Computed values

crystal & space group & theory & result & experimental value \\
\hline
CaSnSiO5 & C2/c & r2SCANh & theoretical smallest direct gap 5.33 eV; theoretical band gap including spin-orbit coupling 5.24 eV; ρ_calc 4.55 g cm⁻³; energy above the convex hull of competing phases -4 meV atom⁻¹ & density 4.3 g/cm³ (malayaite) \\
SrNi2F6 & P-31m & DFT-HSE06 & theoretical smallest direct gap 6.34 eV & - \\
HgPt3O6 & Cmmm & r2SCANh & theoretical smallest direct gap 1.00 eV; ρ_calc 12.43 g cm⁻³; energy above the convex hull of competing phases -56 meV atom⁻¹ & HgPt3O6 (phase not stated): density 12.33 g/cm³ (pycnometry) \\
defect chalcopyrite HgAl2Te4 & - & DFT-HSE06 & theoretical smallest direct gap 1.96 eV; theoretical band gap including spin-orbit coupling 1.67 eV & - \\
rhenium ditelluride & P-1 & DFT-HSE06 & theoretical smallest direct gap 1.26 eV & - \\
In2F3 & C2/m & DFT-HSE06 & theoretical smallest direct gap 2.68 eV; theoretical band gap including spin-orbit coupling 1.72 eV & - \\
CuHg2GaS4 & Cm & DFT-HSE06 & theoretical smallest direct gap 0.69 eV; ρ_calc 5.92 g cm⁻³; energy above the convex hull of competing phases 63 meV atom⁻¹ & - \\
Ag2HgSiSe2S2 & Pmn21 & DFT-HSE06 & theoretical smallest direct gap 1.12 eV; theoretical band gap including spin-orbit coupling 1.12 eV & - \\
AgAlSnSe4 & I-4 & DFT-HSE06 & theoretical smallest direct gap 2.09 eV & - \\
Ag2AlBSe4 & I-4 & DFT-HSE06 & theoretical smallest direct gap 2.46 eV & - \\
CaAs2O6 & P-31m & DFT-HSE06 & theoretical smallest direct gap 6.01 eV & - \\
YMnGaO5 & Pbam & DFT-HSE06 & theoretical smallest direct gap 3.88 eV & - \\
Ba3Nb2O8 & R-3 & DFT-HSE06 & theoretical smallest direct gap 6.28 eV & - \\
Zn2InSbN4 & Pmn21 & DFT-HSE06 & theoretical smallest direct gap 1.43 eV; ρ_calc 6.52 g cm⁻³; energy above the convex hull of competing phases 147 meV atom⁻¹ & - \\
chalcopyrite CdGeP2 & I-42d & HSE06+D3 & theoretical smallest direct gap 1.95 eV; theoretical band gap including spin-orbit coupling 1.94 eV; ρ_calc 4.74 g cm⁻³; energy above the convex hull of competing phases -30 meV atom⁻¹ & band gap 1.8 eV, band gap 1.8 eV (0 K), density 4.48 g/cm³ (chalcopyrite) \\
ThTa2O7 & C2/m & DFT-HSE06 & theoretical smallest direct gap 4.27 eV & - \\